Simulation summary

Q: What does DFT (PBEsol) give for NiPt₃ (Pm3̄m) (using the TaPt₃ cell parameters)?
A: The near-Fermi-level density of states (DOS, window half-width ≈ 0.2 eV) is 1.773 states/eV per atom, the average v_F is 2.708 10⁵ m/s and the max. atomic spin moment m_s is 0.829 Bohr magnetons.

Q: What does DD-r²SCANH give for Sr₃Zn₃BiAs₂H₃ (R3) (P = 5 GPa)?
A: The computed E_g (direct) is 2.144 eV.

Q: What does hybrid DFT (HSE06) give for ordered Cu₂ZrSe₁.₅S₁.₅ (Cm)?
A: The computed E_g (direct) is 1.453 eV.

Q: What does DFT (PBEsol) give for HfMoCo₄ (F4̄3m)?
A: The near-Fermi-level density of states (DOS, window half-width ≈ 0.2 eV) is 1.621 states/eV per atom, the polycrystalline shear modulus in the Voigt-Reuss-Hill approximation is 116.5 GPa, the E_Hill is 303.0 GPa, the elastic stiffness constant C11 is 380.5 GPa, the elastic stiffness constant C12 is 189.6 GPa and the elastic stiffness constant C44 is 133.1 GPa.

Task: estimate the hybrid DFT (HSE06) result for cesium dichlorobromide (R3̄m).
Answer: computed band gap 3.7 eV

Task: estimate the SevenNet-l3i5 (machine-learned potential) result for NiPtAl₂ (P4/mmm) (ε_[001] = +1.6%, uniaxial) (remark: doubtful: it relaxed to a cell whose proportions differ from the given one's by over 8%; without LO-TO splitting).
Answer: highest-frequency Γ mode without LO–TO splitting 341 cm^-1

Q: What does hybrid DFT (HSE06) give for TiV₂C₂N (C2)?
A: The average volume per atom is 9 Å³ per atom.

Task: estimate the DFT (PBEsol) result for La₂CuSi (Pmmm).
Answer: average volume per atom 24 Å³ per atom

Q: What does hybrid DFT (HSE06) give for IrPdCuGa (F4̄3m) (P = 10 GPa)?
A: The computed band gap is 0.0 eV.

Q: What does DFT (PBEsol) give for ordered KSe₀.₅S₀.₅ (P6₃mc) ((0001) in-plane biaxial strain of +4.5%)?
A: The energy difference ΔE with respect to the unstrained lattice is 17.03 meV/atom and the half-trace of the in-plane stress tensor (compression negative) is 1.825 GPa.

Q: What does DFT-LDA give for diniobium nitride (P4₂/mnm)?
A: The near-Fermi-level density of states (DOS, window half-width ≈ 0.2 eV) is 0.667 states/eV per atom.

Q: What does DFT (r2SCAN) give for Ba2Mn2FeCoP4 (C222) (at 9 GPa)?
A: The maximum distance from Co to its first-shell neighbors is 2.178 angstrom and the volume change is -7.896 %.

Q: What does mBJ give for RbCu₃Se₂ (P3̄m1)?
A: The hole effective mass (harmonic mean over directions) is 0.774 m₀.

Task: estimate the DFT (r2SCAN) result for CdSiN₂ (R3̄m).
Answer: near-Fermi-level density of states (DOS, window half-width ≈ 0.2 eV) 0.163 states/eV per atom and average v_F 2.238 10⁵ m/s

Q: What does DD-PBE0 give for Pb₂ZnSe₃ (Cc) (using the Cd₂ZnSe₃ cell parameters)?
A: The computed band gap is 0.8 eV.

Q: What does AM05 give for Ga₂Al₂N₃P (P3m1)?
A: The near-Fermi-level density of states (DOS, window half-width ≈ 0.2 eV) is 0.088 states/eV per atom.

Q: What does TASK give for Be₂PAt (I4̄2d)?
A: The average electron effective mass is 0.36 m₀.

Task: estimate the vdW-DF2 result for AuYTe2 (R3m).
Answer: formation energy per atom -0.8 eV/atom

Q: What does DFT-LDA give for VPtS₃Se (P3m1)?
A: The net spin moment is 0.1 μB per atom.

Task: estimate the optB86b-vdW result for BaMg₂O₃ (Immm).
Answer: formation energy per atom -2.9 eV/atom

Task: estimate the DFT-LDA result for Mo₃C₂P (R32).
Answer: near-Fermi-level density of states (DOS, window half-width ≈ 0.4 eV) 0.291 states/eV per atom and energy relative to the composition-weighted average of MoP and MoC in their P6̄m2 forms 214.6 meV/atom

Q: What does hybrid DFT (HSE06) give for ordered PbZnS₁.₅Te₀.₅ (R3m) (using the Cd₂Zn₂S₃Te cell parameters)?
A: The computed band gap is 0.8 eV.

Task: estimate the DFT-LDA result for MgTa₂C (P6₃/mmc).
Answer: near-Fermi-level density of states (DOS, window half-width ≈ 0.2 eV) 0.373 states/eV per atom

Q: What does DFT (PBEsol) give for BaHfSiO₅ (C2/c)?
A: The average volume per atom is 14 Å³ per atom.

Q: What does SCAN give for MnFe₂ZnN (P4/mmm)?
A: The net spin moment is 1.6 μB per atom.

Q: What does DFT-LDA give for CdSbBr (P2₁/m) (remark: doubtful: this method may have relaxed the cell to another structure than the given one)?
A: The computed band gap is 0.3 eV.

Task: estimate the DFT (r2SCAN) result for ordered LaIn₀.₅Ga₁.₅Al₂ (Amm2).
Answer: average volume per atom 21 Å³ per atom

Q: What does DFT (PBEsol) give for LiZn2AlSe4 (I-42m)?
A: The average volume per atom is 22 Å³ per atom.

Task: estimate the hybrid DFT (HSE06) result for AuAlI₄ (I4̄) (remark: without LO-TO splitting).
Answer: highest-frequency Γ mode without LO–TO splitting 330 cm^-1

Q: What does PET-OMAD-S+D3(BJ) (machine-learned potential) give for Zn3ScAlS6 (R3m)?
A: The lowest zone-center optical phonon frequency (negative if imaginary) is 39.54 cm^-1.

Q: What does hybrid DFT (HSE06) give for ordered GdCuGe₀.₅Sn₀.₅ (P6̄m2)?
A: The formation energy per atom is -0.7 eV/atom.

Q: What does M06-SX give for Nb₂SnS₆ (P3̄m1)?
A: The computed band gap is 0.0 eV.